DFT results

Calculations on a top Hf atom (originally bonded to 6 F; already out on the surface, 6.3 Å from its lattice site) carrying 2 NMe3 on fluorinated (-111) facet of m-HfO2 carrying 18.3 F per square nanometre (1.31 nm² supercell with the surface rebuilt) with r2SCAN+rVV10 (remark: includes a rearrangement of the surface; the surface has many rebuilt forms, and lower ones may exist; the surface is metastable, as it has a lower form) yield a Bader charge q of the hafnium atom of 2.80 e, a total ligand charge from Bader analysis of 0.32 e, an outward shift of the Hf atom of -0.04 Å, a length of the shortest bond between Hf and a surface atom of 2.12 Å and a number of surface atoms still bonded to the Hf atom of 3.
With r2SCAN+rVV10, we obtain for a top Hf atom (originally bonded to 6 F) carrying 1 Cl (the surface has 1 F fewer) on HfF4(-111) surface (lateral cell area of 1.78 nm²) a Bader charge q of the hafnium atom of 2.81 e, an outward shift of the Hf atom of 0.00 Å, a length of the shortest bond between Hf and a surface atom of 2.06 Å and a number of surface atoms still bonded to the Hf atom of 4.
With r2SCAN+rVV10, we obtain for a top Hf atom (originally bonded to 6 F) carrying 1 C2H5 (the surface has 1 F fewer) on a-HfOF2 (lateral cell area of 1.39 nm²) (remark: a state may be metastable; one site of one small amorphous model) a Bader charge q of the hafnium atom of 2.73 e, a total ligand charge from Bader analysis of -0.44 e, an outward shift of the Hf atom of -0.08 Å, a length of the shortest bond between Hf and a surface atom of 2.01 Å and a number of surface atoms still bonded to the Hf atom of 5.